DFT results

crystal & case & theory & remark & result \\
\hline
CF₄ on amorphous HfO₂ with fluorine at 6.7 per nm² & molecular adsorbate, areal density 0.84 nm⁻² & RPBE-D3//r2SCAN+rVV10 & not checked against measurements; one small patch, and a learned potential made the glass; the surface is metastable, as it has a lower form & adsorbate binding energy Eb (more negative = stronger binding) -0.19 eV \\
atomic Cl adsorbed on Si-terminated CoSi2(111) precovered with 5.4 Co per nm² & 1.12 nm² cell & RPBE//rev-vdW-DF2 & the same calculation in rev-vdW-DF2 missed its lab check on clean surfaces & adsorption energy ΔE_ads (exothermic negative) -2.94 eV; change in E_ads with respect to the pristine surface (positive = less strongly bound) -0.20 eV \\
Si₂H₆ coadsorbed with acac on Ru(0001) (acac preadsorbed at 2.5 nm⁻²) & 1.59 nm² cell, acac: acetylacetonate & r2SCAN+rVV10//rev-vdW-DF2 & the same calculation in rev-vdW-DF2 missed its lab check on clean surfaces; an adsorbate has partly split; an adsorbed state may be short-lived; it may split as it lands & adsorption energy ΔE_ads (exothermic negative) -5.15 eV \\
adsorbed Si₂Cl₆ on the Si-terminated (10-12) surface of NbSi₂ at a preadsorbed Si coverage of 3.9 atoms nm⁻² & cell cross-section 1.53 nm^2 & RPBE//rev-vdW-DF2 & the same calculation in rev-vdW-DF2 missed its lab check on clean surfaces; the search may have missed a lower arrangement of the layer & adsorption energy ΔE_ads (exothermic negative) 0.51 eV; change in E_ads with respect to the pristine surface (positive = less strongly bound) 0.08 eV \\